Computed values

r²SCAN run on near-interface C dangling bond (3 × Si back bonds) with CH3 added, SiO2 on polar 4H-SiC faces, 4H-SiC(000-1) C-face/SiO2, interface no. 2, 0.9 Å on the semiconductor side (remark: one site in one model; its depth differs with its charge; this method missed its lab check) finished: C–H interatomic distance, q = 0 = 1.072 Å, harmonic ν(C-H) at charge state 0 = 3282 cm-1, anharmonic C-H stretch vibration wavenumber, q = 0 = 3173 cm-1, harmonic vibrational frequency of the C-D stretch, charge 0 = 2410 cm-1, anharmonic C-deuterium stretching vibrational frequency in the 0 charge state = 2351 cm-1